Calculated properties

According to r2SCAN meta-GGA, tetragonal Ni₄ZnAl₅ (#123) has a real part ε1 of the complex permittivity for 633 nm light of -11 and an imaginary part of the dielectric constant at a wavelength of 633 nm of 15.
At the r2SCAN meta-GGA level, orthorhombic NiCu₄Zn₃ (#71) shows a real part ε1 of the complex permittivity for 633 nm light of -13 and an imaginary part of the dielectric constant at a wavelength of 633 nm of 13.
According to r2SCAN meta-GGA, cubic LaMgPd₄ (#216) has a real part ε1 of the complex permittivity for 633 nm light of 2.2 and an imaginary part of the dielectric constant at a wavelength of 633 nm of 21.
According to r2SCAN meta-GGA, La3RuPt2 (P4/mmm) has a real part ε1 of the complex permittivity for 633 nm light of 3.5 and an imaginary part of the dielectric constant at a wavelength of 633 nm of 23.